DFT results

With transition-state theory on r²SCAN+rVV10, we obtain for a single Mo atom adsorbed on the Cu(110) surface at a biaxial tensile strain of 3% (remark: not checked against measurements; the adatom is metastable, as it's lower once it enters or rearranges the surface; the prefactor is assumed, and may be tenfold off) a k$_{ex}$ per path, adatom ↔ surface atom (T = 25 °C) of 1.1e+08 s⁻¹, a k$_{ex}$ per path, adatom ↔ surface atom (T = 100 °C) of 7.3e+08 s⁻¹, a k$_{ex}$ per path, adatom ↔ surface atom (T = 250 °C) of 6.5e+09 s⁻¹ and a k$_{ex}$ per path, adatom ↔ surface atom (T = 400 °C) of 2.2e+10 s⁻¹.